First-principles data

According to TASK, AgCl$_3$Na$_2$ (I4/mmm, #139) has a theoretical band gap E$_g$ of 3.6 eV.
At the optB88-vdW level, Na substituting for Ti in B11 TiAu (P4/nmm) (25% Na) shows a D(E) averaged from about 0.4 eV below to about 0.4 eV above E$_F$ of 1.112 states/eV per atom.
According to r2SCAN, the neutral Zn vacancy (VZn) in Pd$_2$YZn$_4$ (P4$_2$/mnm, #136) (28-atom cell) has a D(E) averaged from about 0.4 eV below to about 0.4 eV above E$_F$ of 0.384 states/eV per atom.
According to PBEsol, a (010) film of Sr2Ag2Ge (about 12 Å thick (on the ordered crystal's own axes), with Cd for the outermost Ag) has a mean NN distance of 2.918 Å, a z$_{max}$ − z$_{min}$ of the atomic positions of 10.69 Å and a nearest-neighbor distance between a substituted site and the rest of the film of 2.748 Å.
At the PBEsol level, Cu$_4$HfIn$_4$Pd$_4$Zr$_3$ (P$\bar{4}$3m, #215) shows an atomic volume of 17 Å^3/atom.
At the r2SCAN+rVV10 level, the (10$\bar{1}$0) face of AlCo$_4$W (P$\bar{3}$m1, #164) (12.0 Å film) shows a magnetic moment per atom of 1.1 μB per atom.
According to PBEsol, a Si dopant on a Sn site (SiSn) in cubic antiperovskite Ca$_3$OSn (1 in 8) has a theoretical E$_{gap}$ (HOMO-LUMO) of 0.000 eV.
At the HSE06 level, a P dopant on a S site (PS) in AsPdS (P2$_1$3, #198) (1 in 8) shows a D(E) averaged from about 0.4 eV below to about 0.4 eV above E$_F$ of 0.337 states/eV per atom.
At the PBEsol level, a Zn dopant on an In site (ZnIn) in Al$_5$InP$_3$Sb$_3$ (P3m1, #156) (1 in 4) shows a ΔE$_{sub}$ of -0.5 eV.
At the r2SCAN level, a neutral Ca vacancy in Ca2AgZn4Ge3 (P-4m2) (30-atom cell) shows a D(E) averaged from about 0.4 eV below to about 0.4 eV above E$_F$ of 0.281 states/eV per atom.
According to r2SCAN, CsHg$_2$Te$_4$Tl (I222, #23) has an E$_{onset}$ (α = 10 μm⁻¹) of 1.753 eV, a reflectivity at 589 nm of 28.74 %, a refractive index at 589 nm of 2.920, a refractive index at 193 nm of 1.405 and an extinction coefficient κ (λ = 193 nm) of 1.678.
According to PBEsol, the (111) face of PdZn$_3$ (Pm$\bar{3}$m, #221) (8.8 Å film) has a D(E) averaged from about 0.2 eV below to about 0.2 eV above E$_F$ of 0.459 states/eV per atom.
According to r2SCAN, SrLa4Te5 (I4/mmm) has a formation enthalpy of -1.9 eV/atom.
At the PET-MAD-S 1.6 (machine-learned potential) level, V3Mo5 (P4/mmm) shows an elastic constant C$_{44}$ of 64.14 GPa and a Poisson's ratio (Voigt–Reuss–Hill average) of 0.307.
According to HSE06, Ag$_2$Se$_2$SnTe (Cmc2$_1$, #36) has a formation enthalpy of -0.3 eV/atom.
At the PBEsol level, AlIn$_2$La$_6$ (P$\bar{6}$2m, #189) shows a D(E) averaged from about 0.2 eV below to about 0.2 eV above E$_F$ of 1.331 states/eV per atom, a G$_{Hill}$ of 11.12 GPa, a Young's modulus (Voigt–Reuss–Hill average) of 30.75 GPa, an elastic constant C$_{11}$ of 56.86 GPa, an elastic constant C$_{12}$ of 43.90 GPa and an elastic constant C$_{13}$ of 36.00 GPa.
At the PBEsol level, In$_5$NP$_2$Sb$_2$ (R3m, #160) shows an atomic volume of 27 Å^3/atom.
At the MACE-MPA-0 (machine-learned potential) level, In$_2$PdSc (Cmcm, #63) shows a bulk elastic modulus of 85 GPa.
According to PBEsol, AuBaInZn (R3m, #160) has a formation enthalpy of -0.4 eV/atom.
At the r2SCAN+SOC level, the (001) face of Ga$_3$Mg$_2$Pd$_2$ (C2/m, #12) (12.4 Å film) shows a work function of 4.2 eV.
At the HSE06 level, Mo substituting for W in NbW3CN3 (P-6m2) (1 in 9) shows a D(E) averaged from about 0.4 eV below to about 0.4 eV above E$_F$ of 0.281 states/eV per atom.
According to HSEsol, the (11-20) surface of In4GaAsSb4 (R3m) (4.5 Å film) has a theoretical direct band gap of 1.909 eV.
According to rMS-RPBEl, the (100) surface of Hf2TaSi2 (P4/mbm) (16.9 Å film) has a work function of 3.8 eV.
According to HSE06, Hf$_2$Ir$_3$Mg (P4/mmm, #123) (remark: doubtful: it includes the strain energy of another functional's geometry) has a formation enthalpy of -0.9 eV/atom.